{"formula": "gaseous Si(NMe2)(OMe)3", "case": "name: (dimethylamino)trimethoxysilane", "xc": "ωB97X-D3(BJ)", "Hirshfeld charge on the Si atom [e]": 0.53, "Hirshfeld charge on the dimethylamido ligand [e]": -0.09, "least positive Hirshfeld charge on one methoxo ligand [e]": -0.15, "most positive Hirshfeld charge on one methoxo ligand [e]": -0.14}